Within DFT (LDA), perovskite BaTiO3 with 1 La for Ba and 1 Sc for Ti in 8 formula units (one quasi-random cell, stress-free, space group R3m, pseudocubic axes a ≤ b ≤ c, single domain at 0 K and fixed strain) (remark: the same calculation in r2SCAN+rVV10 missed its lab check; the cell is polar, so this may be a frozen ferroelectric's response) is found to have a lowest principal static permittivity of 51.0, a middle principal static permittivity of 88.8 and a highest principal static permittivity of 88.8.
Within DFT (LDA), perovskite GdScO3 ((111) film at 0% biaxial strain, space group Pnma, pseudocubic axes a ≤ b ≤ c, single domain at 0 K and fixed strain) (remark: not checked against measurements; functionals give different space groups) is found to have a lowest principal static permittivity of 22.4, a middle principal static permittivity of 28.4 and a highest principal static permittivity of 29.6.
perovskite SrTiO3 with 6 Ba for Sr and 6 Zr for Ti in 8 formula units (one quasi-random cell, stress-free, space group Cm, pseudocubic axes a ≤ b ≤ c, single domain at 0 K and fixed strain) was studied in r2SCAN+rVV10 with PBEsol's Born charges and ε∞ (remark: this method missed its lab check; the cell is polar, so this may be a frozen ferroelectric's response; omits the quantum motion that keeps real SrTiO3 non-polar), where its lowest principal static permittivity equals 42.3, its middle principal static permittivity equals 72.2 and its highest principal static permittivity equals 82.9.
(V, Li) co-doped rutile TiO$_2$ with 3 V and 1 Li on Ti sites in 16 formula units (energetically most favorable arrangement found, no external stress, P1 space group, axes of the rutile parent cell with a ≤ b, single-domain fixed-cell response at 0 K) was studied in DFT-PBEsol (remark: the same calculation in r2SCAN+rVV10 missed its lab check; functionals disagree on whether it's polar; the cell is polar, so this may be a frozen ferroelectric's response; undoped rutile TiO2 comes out much too soft), where its lowest principal static permittivity equals 118, its middle principal static permittivity equals 143 and its highest principal static permittivity equals 214.
rutile TiO2 with 3 B for Ti and 1 interstitial B in 16 formula units (lowest arrangement found, stress-free, space group P1, the ideal rutile cell's axes a ≤ b, single domain at 0 K and fixed strain) was studied in DFT-PBEsol (remark: the same calculation in r2SCAN+rVV10 missed its lab check; the rutile cell can't hold a distortion that may lower it; the cell is polar, so this may be a frozen ferroelectric's response; undoped rutile TiO2 comes out much too soft), where its lowest principal static permittivity equals 49.2, its middle principal static permittivity equals 56.5 and its highest principal static permittivity equals 127.
Within r2SCAN+rVV10 with PBEsol's Born charges and ε∞, RP Ba$_4$Zr$_3$O$_{10}$ ((001) film at +2% biaxial strain, space group Cmce, the ideal Ruddlesden-Popper cell's axes a ≤ b, single domain at 0 K and fixed strain) (remark: not checked against measurements) is found to have a lowest principal static permittivity of 24.2, a middle principal static permittivity of 80.0 and a highest principal static permittivity of 92.7.
Within DFT (LDA), a CaTiO$_3$-based perovskite alloy with 1 Sr on the Ca sublattice and 1 Hf on the Ti sublattice per 8 formula units (one SQS supercell relaxed to zero stress, P1 symmetry, a$_{pc}$ ≤ b$_{pc}$ ≤ c$_{pc}$, monodomain, fixed-strain response at T = 0 K) (remark: the same calculation in r2SCAN+rVV10 missed its lab check; the perovskite cell's tilts and polarity may come from its cation order; the cell is polar, so this may be a frozen ferroelectric's response; r2SCAN+rVV10 overestimates undoped CaTiO3's permittivity) is found to have a lowest principal static permittivity of 113, a middle principal static permittivity of 222 and a highest principal static permittivity of 265.
N/F-substituted SrZrO$_3$ in the perovskite structure (1 O-site N and 1 O-site F per 8 f.u.) (minimum-energy configuration among those sampled, fully optimized, P1 symmetry, a ≤ b ≤ c in pseudocubic notation, monodomain, clamped-cell response at 0 K) was studied in r2SCAN+rVV10 with PBEsol's Born charges and ε∞ (remark: this method missed its lab check; the cell is polar, so this may be a frozen ferroelectric's response), where its lowest principal static permittivity equals 30.1, its middle principal static permittivity equals 32.9 and its highest principal static permittivity equals 34.3.
perovskite SrZrO$_3$ with 2 Er substituting for Zr and 1 O vacancy per 8 formula units (lowest-energy configuration found, zero stress, space group Pm, pseudocubic axes a ≤ b ≤ c, single-domain response at 0 K and constant strain) was studied in DFT (LDA) (remark: the same calculation in r2SCAN+rVV10 missed its lab check; the cell is polar, so this may be a frozen ferroelectric's response), where its lowest principal static permittivity equals 25.6, its middle principal static permittivity equals 28.5 and its highest principal static permittivity equals 36.1.